| compound | space group | case | functional | result |
|---|---|---|---|---|
| hexagonal Pd₂BiSb | P6̄m2 | - | GGA-PBEsol | average DOS within approximately ±0.2 eV of the Fermi level 0.490 states/eV per atom; average Fermi velocity 7.812 10⁵ m/s |
| orthorhombic ZrPtSi₂ (010) surface | Pmn2₁ | film 11.5 angstroms in thickness | GGA-PBEsol | average DOS within approximately ±0.2 eV of the Fermi level 0.468 states/eV per atom |